Computed values

With DFT (LDA), we obtain for a two-dimensional crystal of VSeTe in P-3m1, trigonal (3L) a magnetic moment of 0.30 μ_B/atom.

Calculations on PtNiCu2 in Cm with DFT (PBEsol) (remark: doubtful) yield a magnetic moment of 0.05 μ_B/atom.

With r2SCAN+D3(BJ)-ATM, we obtain for a (0001) thin film of gadolinia (≈12 Å thick, O → Se substitution at the outermost O sites) a magnetic moment of 2.80 μ_B/atom.

Calculations on CoPd in P-6m2 with DFT (PBEsol) yield a magnetic moment of 1.12 μ_B/atom. Experimentally, CoPd (phase not stated) has a saturation moment per atom of 1.16 μB.